Simulation summary

formula  space group  system  method  result
LiZnPS4  I-4  -  r2SCAN+rVV10  lattice contribution to the thermal conductivity at 300 K, maximized over direction (Boltzmann equation, r2SCAN functional) 5.74 W m⁻¹ K⁻¹
ScCrOSe2  Pnma, no. 62  -  r²SCAN  calculated band gap 1.0 eV
La2Te (lanthanum telluride)  I4/mmm, no. 139  wavelength: 633, thickness: 10  GGA-PBEsol  b* component in CIE L*a*b* color space 24.7; chroma C* 25; solar absorptivity of a planar surface 41 %; T_vis (daylight, 10 nm thick film) 45 %; width of the photon-energy range with indefinite permittivity 0.00 eV; absolute reflectance anisotropy between polarizations at 633 nm 15 points
CaRh3C (calcium rhodium carbide)  Pm-3m, no. 221  -  r²SCAN  atomic volume 14 Å³/atom
Ga7AlP8 (gallium aluminum phosphide)  F-43m, no. 216  pair: Al Ga  a learned potential  lowest energy to swap two atoms with a machine-learned force field (MLFF-optimized cells, not reoptimized by DFT) -0.01 eV; MLIP energy of the most stable alternative ordering relative to the crystal (smallest cells, or any cell if clearly below the crystal, relaxed with the MLIP but not DFT) -1 meV/atom
TaMoN (tantalum molybdenum nitride)  P4/nmm, no. 129  -  r²SCAN  width of the photon-energy range with indefinite permittivity 0.44 eV; chroma C* 10; perceptual lightness L* 79.2; redness (a*) 2; b* component in CIE L*a*b* color space 10; lowest of the three principal plasma energies 2.05 eV
delafossite LaCuO2  R-3m, no. 166  -  HSE06+D3  net spin moment 0.0 μ_B/atom
InAl2N3 (indium aluminum nitride)  P63mc, no. 186  temperature: 300, mass of: In, mass: 27.0  Boltzmann equation in r2SCAN, with In's mass set to 27  Tr(κ_ph)/3 at T = 300 K from the phonon Boltzmann equation at the r2SCAN level, with one atomic species assigned a different mass 111.69 W m⁻¹ K⁻¹; lattice thermal conductivity along the most conductive direction at 300 K (BTE, r2SCAN, atomic mass of one element changed) 129.68 W m⁻¹ K⁻¹; κ_lat along the lowest-conductivity axis (T = 300 K, BTE, r²SCAN, mass of one atomic species changed) 75.73 W m⁻¹ K⁻¹; ratio of κ_ph along the most conductive direction to that along the least conductive at 300 K with one element assigned a different mass (Boltzmann transport, r²SCAN meta-GGA) 1.71; κ_lat (avg., isotopically pure, 300 K, r2SCAN-BTE, mass of one element modified) 111.89 W m⁻¹ K⁻¹; r²SCAN BTE mode-averaged phonon linewidth normalized by frequency at 300 K with mass substitution on one element 0.30 %
chalcopyrite magnesium silicon phosphide  -  -  r²SCAN  lattice thermal conductivity along the a axis at 300 K from the Boltzmann transport equation with r2SCAN 26.63 W m⁻¹ K⁻¹; κ_L along b at 300 K (r2SCAN, phonon BTE) 26.63 W m⁻¹ K⁻¹; κ_L along c at 300 K (r2SCAN-BTE) 26.11 W m⁻¹ K⁻¹; κ-weighted median phonon MFP (r2SCAN, BTE, 300 K) 200.4 nm; isotopically pure average lattice thermal conductivity at 300 K (r2SCAN, BTE) 27.07 W m⁻¹ K⁻¹; fractional four-phonon contribution to the inverse lifetime of heat-carrying phonons at 300 K from Boltzmann transport theory at the r2SCAN level 6.4 %
MgSc2S3 (magnesium scandium sulfide)  I4/mmm, no. 139  -  r2SCAN, from the optical spectrum  ħω_p (Drude) 4.20 eV
L21 GdAg2In  -  -  r²SCAN  formation enthalpy -0.4 eV per atom
melilite-type Y2Be2GeO7  -  -  r²SCAN  formation enthalpy -3.1 eV per atom